| Compound | Symmetry | Functional | Result | experiment |
|---|---|---|---|---|
| orthorhombic Ni2Si | Cmc21, orthorhombic | DFT-r2SCAN | ΔH_f -0.5 eV per atom | Ni2Si (anti-PbCl2 type, low-temperature form, Pnma): formation enthalpy = -132 kJ/mol, or -0.455 eV/atom (298 K) |
| tetragonal RhLaAsO | P4/nmm, tetragonal | DFT-PBE | volume 18 A^3/atom | - |